Simulation summary

[PBE0-D3(BJ)//ωB97X-D3(BJ)] gas-phase dissociative ionization e⁻ + LaCl2(NEt2) → LaCl2⁺ + NEt2 + 2 e⁻ (remark: not checked against measurements): thermochemical onset at 0 K = 9.54 eV
[HSE06 hybrid DFT] baddeleyite (zirconium(IV) oxide), complex formed by a germanium dopant on a zirconium site and a gallium dopant on a zirconium site, energetically preferred configuration in each charge state (remark: not checked against measurements): relaxation volume in charge state -1 with the Fermi level at the valence band maximum = -4.6 Å3, trace of the relaxation volume tensor for q = -1, EF at the CBM = -4.0 Å3, rate of change of the formation energy with equibiaxial tensile strain in (001), charge -1, Fermi level at the top of the valence band = 229 meV/%, strain sensitivity of the charged-state formation energy at the VBM, q = -1, uniaxial tensile stress along [100], signed per unit tensile strain = 20 meV/%
[LAK on r²SCAN geometries] amorphous Ga-Zn oxide (Ga:Zn = 1:5), Ga atom (bonded to 4 O; 3.57 Å from the defect) at an O vacancy holding one H (charge -1; as H on metal; the missing O was bonded to 2 Ga and 1 Zn; nearest metals Ga at 1.4 Å, Ga at 1.6 Å, Zn at 1.7 Å, Zn at 3.2 Å and Zn at 3.3 Å) (remark: such values missed their lab check; a learned potential made the glass; it may ionize in a larger cell; metals trap two of the electrons, and in HSE06 such forms are almost never as stable as charge +1): NQCC C_Q for Ga-71 = 27.0 MHz
[r²SCAN+rVV10] Pca2₁ Hf0.75Zr0.25O2 with 3.12% Ca on cation sites, compensated by vacancies on 1.56% of O sites, no applied stress, one quasirandom Hf23Zr8CaO63 supercell, single-domain homogeneous reversal, Pbcm-mediated, O crossing from one side of the cation planes to the other: cell volume per cation at the saddle point = 32.73 Å3, calculated band gap Eg (at the transition state) = 3.79 eV